Calculated properties

| Compound | Space group | Functional | Result |
|---|---|---|---|
| K2SrI2Cl2 | I4/mmm | r²SCAN+SOC | valence-band spin splitting 0.00 meV; VB spin-splitting coefficient α 0.00 eV Å; CB spin splitting 0.00 meV; spin-splitting parameter α of the conduction band 0.00 eV Å |
| LiRaSb | P63/mmc | r²SCAN+SOC | valence-band spin splitting 0.00 meV; VB spin-splitting coefficient α 0.00 eV Å; CB spin splitting 0.00 meV; spin-splitting parameter α of the conduction band 0.00 eV Å |
| RbScO₂ | #166 | r²SCAN+SOC | valence-band spin splitting 0.00 meV; VB spin-splitting coefficient α 0.00 eV Å; CB spin splitting 0.00 meV; spin-splitting parameter α of the conduction band 0.00 eV Å |
| Rb₂HCl | #166 | r²SCAN+SOC | valence-band spin splitting 0.00 meV; VB spin-splitting coefficient α 0.00 eV Å; CB spin splitting 0.00 meV; spin-splitting parameter α of the conduction band 0.00 eV Å |
| RbBa₂Nb₃O₁₀ | #123 | r²SCAN+SOC | valence-band spin splitting 0.00 meV; VB spin-splitting coefficient α 0.00 eV Å; CB spin splitting 0.00 meV; spin-splitting parameter α of the conduction band 0.00 eV Å |
| γ-dimagnesium silicate | - | r²SCAN+SOC | valence-band spin splitting 0.00 meV; VB spin-splitting coefficient α 0.00 eV Å; CB spin splitting 0.00 meV; spin-splitting parameter α of the conduction band 0.00 eV Å |
| FrHS3 | P21 | r²SCAN+SOC | valence-band spin splitting 7 meV; VB spin-splitting coefficient α 0.08 eV Å; CB spin splitting 9 meV; spin-splitting parameter α of the conduction band 0.16 eV Å |
| Sr₄BiSbO | #63 | r²SCAN+SOC | valence-band spin splitting 0.00 meV; VB spin-splitting coefficient α 0.00 eV Å; CB spin splitting 0.00 meV; spin-splitting parameter α of the conduction band 0.00 eV Å |
| C22H28Cl6O9 | R3m | r²SCAN+SOC | valence-band spin splitting 0.00 meV; CB spin splitting 0.00 meV |
| CaY₂Te₄ | #63 | r²SCAN+SOC | valence-band spin splitting 0.00 meV; VB spin-splitting coefficient α 0.00 eV Å; CB spin splitting 0.00 meV; spin-splitting parameter α of the conduction band 0.00 eV Å |
| La(NO₃)₃ | #14 | r²SCAN+SOC | valence-band spin splitting 0.00 meV; VB spin-splitting coefficient α 0.00 eV Å; CB spin splitting 0.00 meV; spin-splitting parameter α of the conduction band 0.00 eV Å |
| CaZnOSe | #186 | r²SCAN+SOC | valence-band spin splitting 0.00 meV; CB spin splitting 0.00 meV; spin-splitting parameter α of the conduction band 0.13 eV Å |
| KCuZrCl6 | P-31c | r²SCAN+SOC | valence-band spin splitting 0.00 meV; VB spin-splitting coefficient α 0.00 eV Å; CB spin splitting 0.00 meV; spin-splitting parameter α of the conduction band 0.00 eV Å |
| BaMgMo₂O₈ | #164 | r²SCAN+SOC | valence-band spin splitting 0.00 meV; VB spin-splitting coefficient α 0.00 eV Å; CB spin splitting 0.00 meV; spin-splitting parameter α of the conduction band 0.00 eV Å |
| Na₂BaSi₂O₆ | #4 | r²SCAN+SOC | valence-band spin splitting 0.00 meV; CB spin splitting 0.00 meV |
| RbAg(SO4)2 | P-1 | r²SCAN+SOC | valence-band spin splitting 0.00 meV; VB spin-splitting coefficient α 0.00 eV Å; CB spin splitting 0.00 meV; spin-splitting parameter α of the conduction band 0.00 eV Å |
| KGeNbO₅ | #15 | r²SCAN+SOC | valence-band spin splitting 0.00 meV; VB spin-splitting coefficient α 0.00 eV Å; CB spin splitting 0.00 meV; spin-splitting parameter α of the conduction band 0.00 eV Å |
| RbMg₂Zn₂P₃ | #166 | r²SCAN+SOC | valence-band spin splitting 0.00 meV; VB spin-splitting coefficient α 0.00 eV Å; CB spin splitting 0.00 meV; spin-splitting parameter α of the conduction band 0.00 eV Å |
| Ca₂YPaN₄ | #10 | r²SCAN+SOC | valence-band spin splitting 0.00 meV; VB spin-splitting coefficient α 0.00 eV Å; CB spin splitting 0.00 meV; spin-splitting parameter α of the conduction band 0.00 eV Å |
| Cs₃Y₃HfS₈ | #166 | r²SCAN+SOC | valence-band spin splitting 0.00 meV; VB spin-splitting coefficient α 0.00 eV Å; CB spin splitting 0.00 meV; spin-splitting parameter α of the conduction band 0.00 eV Å |
| K₂BeSe₂ | #72 | r²SCAN+SOC | valence-band spin splitting 0.00 meV; VB spin-splitting coefficient α 0.00 eV Å; CB spin splitting 0.00 meV; spin-splitting parameter α of the conduction band 0.00 eV Å |
| Ag2CdSiTe2Se2 | Fmm2 | r²SCAN+SOC | valence-band spin splitting 10 meV; VB spin-splitting coefficient α 0.43 eV Å; CB spin splitting 9 meV; spin-splitting parameter α of the conduction band 0.59 eV Å |
| CaVSbO₆ | #163 | r²SCAN+SOC | valence-band spin splitting 0.00 meV; VB spin-splitting coefficient α 0.00 eV Å; CB spin splitting 0.00 meV; spin-splitting parameter α of the conduction band 0.00 eV Å |
| C₁₁H₁₂O₄ | #9 | r²SCAN+SOC | valence-band spin splitting 0.00 meV; CB spin splitting 0.00 meV |
| Rb₂ThCl₄F₂ | #12 | r²SCAN+SOC | valence-band spin splitting 0.00 meV; VB spin-splitting coefficient α 0.00 eV Å; CB spin splitting 0.00 meV; spin-splitting parameter α of the conduction band 0.00 eV Å |
| CsZnRhF₆ | #74 | r²SCAN+SOC | valence-band spin splitting 0.00 meV; VB spin-splitting coefficient α 0.00 eV Å; CB spin splitting 0.00 meV; spin-splitting parameter α of the conduction band 0.00 eV Å |
| LiClO4·H2O | C2/c | r²SCAN+SOC | valence-band spin splitting 0.00 meV; VB spin-splitting coefficient α 0.00 eV Å; CB spin splitting 0.00 meV; spin-splitting parameter α of the conduction band 0.00 eV Å |
| KGaCr2O8 | C2/m | r²SCAN+SOC | valence-band spin splitting 0.00 meV; VB spin-splitting coefficient α 0.00 eV Å; CB spin splitting 0.00 meV; spin-splitting parameter α of the conduction band 0.00 eV Å |
| Rb₂HfS₃ | #63 | r²SCAN+SOC | valence-band spin splitting 0.00 meV; VB spin-splitting coefficient α 0.00 eV Å; CB spin splitting 0.00 meV; spin-splitting parameter α of the conduction band 0.00 eV Å |
| BaSnO3 | P21/c | r²SCAN+SOC | valence-band spin splitting 0.00 meV; VB spin-splitting coefficient α 0.00 eV Å; CB spin splitting 0.00 meV; spin-splitting parameter α of the conduction band 0.00 eV Å |
| Ta₂O₂(SO₄)₃ | #33 | r²SCAN+SOC | valence-band spin splitting 0.00 meV; CB spin splitting 2 meV |
| ordered KGa₀.₅Al₀.₅Se₂ | #82 | r²SCAN+SOC | valence-band spin splitting 9 meV; VB spin-splitting coefficient α 0.17 eV Å; CB spin splitting 0.00 meV |